Task: estimate the transition-state theory on HSE06-D3(BJ)//r2SCAN+rVV10 result for the reaction O-H* + MoO2Cl2 → O-MoO2Cl* + HCl at a full inhibitor layer of butyl(dimethylamino)dimethylsilane (bound by SiMe2(nBu)(NMe2) + H* → SiC6H15* + C2H7N; 2.1 per nm²) on a-SiO2 (4.1 OH/nm²) (lateral cell area 1.45 nm², under 10 Pa of gas) (remark: not checked against measurements; one patch of a glass that a learned potential made; the slab has a lower form; with estimated vibrations).
Answer: log10 of the net rate per site in s⁻¹ at 250 °C, ignoring competing reactions -3.6, log10 of the net rate per site in s⁻¹ at 400 °C, ignoring competing reactions -2.9 and log10 of the net rate per site in s⁻¹ at 550 °C, ignoring competing reactions -2.4